Pb2Cd2SnSe5 (R-3m, no. 166), ordered, space group R-3m, 25% unlike pairs by HSE06 (remark: doubtful: it includes the strain energy of another functional's geometry) → energy relative to the R-3m order with 0% unlike pairs 0.365 meV/atom
ScInSeTe2 (R3m, no. 160) by GAM (remark: doubtful: it includes the strain energy of another functional's geometry) → energy relative to the R-3m order with 0% unlike pairs 3.668 meV/atom
Zr2WTi2C5 (R3m, no. 160), ordered, space group R3m, 25% unlike pairs by HSE06 (remark: doubtful: it includes the strain energy of another functional's geometry) → energy relative to the R-3m order with 0% unlike pairs 7.603 meV/atom